Simulation summary

CoNi2CuAl4 [P4mm], neutral Cu vacancy, 32-atom cell, from the pure elements / DFT (LDA) (remark: doubtful: it includes the strain energy of another functional's geometry) / formation energy: 0.65 eV
rhombohedral Na3HgF6 [R3], neutral Cu_i center, vs. pure elements, 30 atoms/cell / DFT (LDA) (remark: doubtful: it includes the strain energy of another functional's geometry) / formation energy: -4.17 eV
tetragonal Hf2TiInN [P4/mmm], neutral In_Ti center, vs. pure elements, 30 atoms/cell / DFT (r2SCAN) (remark: doubtful: it includes the strain energy of another functional's geometry) / formation energy: 3.40 eV
triclinic PVS4 [P-1], neutral S_i center, vs. pure elements, 36 atoms/cell / SevenNet-l3i5 (machine-learned potential) (remark: doubtful: it includes the strain energy of another functional's geometry) / formation energy: 1.65 eV
GeSi4 [I41/a], neutral Ge vacancy, 40-atom cell, Si-rich / PET-OMat-S (machine-learned potential) (remark: doubtful: the cells may differ in a second way, such as a distortion that only some of them made, so their differences needn't come from the stated change) / formation energy: 3.68 eV
tetragonal Mg9In2Al [P4/mmm], neutral Al_In center, vs. pure elements, 48 atoms/cell / DFT (r2SCAN) / formation energy: 0.51 eV
tetragonal Ba2PdAu3Ga4 [P-4m2], neutral V_Ga center (site 2 of 3), vs. pure elements, 30 atoms/cell / SOGGA11 (remark: doubtful: it includes the strain energy of another functional's geometry) / formation energy: 1.13 eV
Bi3TeS2 [P-3m1], neutral S vacancy (6-fold site), 48-atom cell, from the pure elements / r2SCAN+D3(BJ) / formation energy: 2.36 eV
La3ScO6 [Amm2], neutral Sc-on-La antisite (site 2 of 2), 30-atom cell, from the pure elements / hybrid DFT (HSE06) (remark: doubtful: it includes the strain energy of another functional's geometry) / formation energy: 0.67 eV
tetragonal LaY5Al4 [P4/mmm], neutral V_Al center (site 1 of 2), vs. pure elements, 40 atoms/cell / DFT (r2SCAN) / formation energy: 1.33 eV
Hf6FeSe2 [P31m], neutral Hf vacancy (14-fold site), 27-atom cell, from the pure elements / DFT (PBEsol) / formation energy: 2.43 eV
Ca3Mg7Zn2 [C2/m], neutral H interstitial, 36-atom cell, from the pure elements / BEEF-vdW (remark: doubtful: it includes the strain energy of another functional's geometry) / formation energy: -0.08 eV
orthorhombic LaInAl [Pnma], neutral V_In center, vs. pure elements, 24 atoms/cell / DFT (PBEsol) / formation energy: 2.05 eV
Bi3PS3 [P21/m], neutral Bi vacancy (next to 3 P and 3 S), 28-atom cell, from the pure elements / r2SCAN-L (remark: doubtful: it includes the strain energy of another functional's geometry) / formation energy: 3.15 eV
tetragonal CaMg2Au2 [P4/mmm], neutral V_Ca center, vs. pure elements, 30 atoms/cell / PET-OMat-S (machine-learned potential) / formation energy: 2.83 eV
cubic HfIrCu4 [F-43m], neutral H_i center, vs. pure elements, 24 atoms/cell / DFT (LDA) (remark: doubtful: it includes the strain energy of another functional's geometry) / formation energy: -0.52 eV